First-principles data

Compound, System, Method, Remark, Result
dissociation of adsorbed CH₃CH₂OH into adsorbed CH₃CHOH and H on CH₂CHCH₂-precovered Ir(111) (2.9 CH₂CHCH₂ per nm²), 1.03 nm² surface supercell, optB88-vdW//rev-vdW-DF2, the same calculation in rev-vdW-DF2 missed its lab check on clean surfaces' barriers; any barrier to entering the layer is left out, "transition-state level on the energy profile, with the gas-phase reactant as zero 0.39 eV"
rhombohedral LaAlO₃, "vanadium replacing Al, μ_tot(q = +1) = 1 μB, μ_tot(q = 0) = 2 μB", HSE06, such energies were too low in their lab check, "vertical transition energy for radiative electron capture, initial charge state +1 1.71 eV; vertical photoionization energy for electron emission from charge state 0 3.77 eV; E_em for hole capture at q = 0 (vertical, if radiative) 1.69 eV; vertical absorption energy for exciting a valence band electron to the defect at charge +1 3.75 eV"